HSE06 on r²SCAN+rVV10 geometries run on ZnO with dual cation substitution by Li (25%) and In (25%) in the layered-hexagonal (h-BN-type) phase, layers held planar, stress-free, one quasi-random Zn24Li12In12O48 cell (remark: this method missed its lab check) finished: calculated E_g (counting any defect levels) = 1.78 eV
PBEsol on HSE06 geometries run on a-SiO2/a-InGaZnO4 stack, interstitial O (charge +2; 6.2 Å into the amorphous InGaZnO4 from the interface; nearest its centre are O at 0.0 Å, O at 1.4 Å and Zn at 2.0 Å) in a stack (remark: atoms' shifts narrowly missed their lab check; one small model of the interface; includes a wider rearrangement of the stack; an unsure alignment; atoms move off their sites) finished: defect-induced initial-state O 1s binding-energy shift for one atom 3.2 Å from the defect center (highest value among 3 site types at that distance) = 0.43 eV, defect-induced In 3d BE shift in the initial-state approximation (one atom, 3.4 Å from the defect center) = 0.20 eV, defect-induced Zn 2p BE shift in the initial-state approximation (one atom, 3.4 Å from the defect center) = 0.45 eV, defect-induced O 1s BE shift in the initial-state approximation (one atom, 3.5 Å from the defect center) = 0.24 eV
rev-vdW-DF2 run on single platinum atom adsorbed on a suspended GaS monolayer (remark: not checked against measurements) finished: uncharged-defect formation energy (μ_Pt from bulk fcc Pt) = 2.15 eV
PBEsol on HSE06 geometries run on β-Ga2O3 (space group C2/m), Fe on Ga's site next to Si on Ga's site, charge +1, spin 5/2, on the Ga site with 4 O at a mean 1.84 Å and the Ga site with 6 O at a mean 2.00 Å, about Cs symmetry, nucleus: Ga with 4 O at 1.83 to 1.86 Å, 3.28 Å from the atom with the most spin, mean of 2 alike (remark: the isotropic part lacks core polarization) finished: ⁶⁹Ga isotropic hyperfine coupling = 8.24 MHz, Ga-69 dipolar hyperfine constant A_dip (A∥ = A_iso + 2A_dip) = 0.91 MHz
r²SCAN ΔSCF on r²SCAN+rVV10 geometries run on bare Ir(111), Ti atom (bonded to 4 O, and to Ir of the surface) of intact adsorbed Ti(OMe)4, coverage 0.98 per nm² (remark: its lab check passed, but had no case like this; its calibration, in a metal, may not carry over; less sure for a transition metal in a compound) finished: Ti 2p3/2 core-level binding energy relative to E_F (calibrated against one experimental peak) = 455.50 eV
HSE06-D3(BJ) on r²SCAN+rVV10 geometries run on one Ar atom on free-standing monolayer h-BN with a 16-atom hole (four rings, fused as in pyrene) whose 10 rim atoms each carry one H, the relaxed defect's two sides differ, and one is called the upper, in its physisorption well on the way in from above finished: calculated E_g at Γ (122-atom periodic sheet) = 5.78 eV
DFT-HSE06 run on an adatom of F on free-standing monolayer WS2 (2H) under 2% biaxial tension (remark: such sites, shapes and spins missed their lab check) finished: h_F above the outer atomic plane (q = 0) = 1.70 angstrom, Bader charge of the F atom in charge state 0 = -0.54 e, N_↑ − N_↓ (q = -1) = 0.0 Bohr magnetons, d_min(F–S) in charge state -1 = 2.48 angstrom, h_F above the outer atomic plane (q = -1) = 1.67 angstrom, Bader charge of the F atom in charge state -1 = -0.77 e
RPBE//rev-vdW-DF2 run on reaction (CH3)2NNH2* → N(CH3)2* + NH2* on Ru(0001) precovered with 1.9 (MeCp) per nm², 1.59 nm² cell (remark: the reactant is unbound in this method, so this means little) finished: forward activation barrier from the adsorbed reactant = 0.34 eV
DFT-HSE06 run on alpha-quartz GeO2 (space group P3_121, #152), vacancy–aluminum complex (V_O–Al_Ge), charge 0, spin 1/2, about C1 symmetry, nucleus: O with 2 Ge at 1.74 Å, 4.43 Å from the atom with the most spin finished: smallest-magnitude principal value of the ¹⁷O hyperfine tensor = -6.55 MHz, ¹⁷O principal hyperfine coupling constant (middle by magnitude) = -6.63 MHz, principal component of A(¹⁷O) with the largest absolute value = -9.68 MHz, A_iso^core(¹⁷O) = 0.64 MHz
r²SCAN molecular dynamics run on SiO2(101) (α-cristobalite) with a surface F density of 4.9 nm⁻², one impact of a neutral 25 eV Ar atom, incident along the normal, on a line that passes 0.67 Å from F 0.9 Å above the top and 1.21 Å from Si 0.6 Å below the top, slab at 0 K, depths below the host's highest atom, negative above it (remark: one trajectory, not a mean) finished: projectile depth after 1.2 fs = -4.07 angstrom, projectile depth after 7.1 fs = -3.42 angstrom, projectile depth after 13 fs = -2.78 angstrom, projectile depth after 20.4 fs = -2.08 angstrom, projectile depth after 31.6 fs = -1.48 angstrom, projectile depth after 42.7 fs = -1.07 angstrom
DFT-HSE06 run on HfZrO4 (space group Pc), Ti on Hf's site, net spin 2 μB at charge +2 and 1 μB at charge +1 (remark: the same atoms are lower as another defect; the host itself traps this carrier about as well) finished: (+/2+) defect level above the top of the valence band = 0.44 eV, (+/2+) defect level below the bottom of the conduction band = 5.18 eV
r²SCAN on PBEsol geometries run on CoSi2 (space group Fm-3m, #225), randomly distributed Zn_Co substitutional defects, 2.9 per 100 lattice sites, or 9% of the Co sites finished: estimated relative weight of Co states in the Fermi-level PDOS = 74 %, estimated relative weight of Si states in the Fermi-level PDOS = 24 %, estimated relative weight of Zn states in the Fermi-level PDOS = 2 %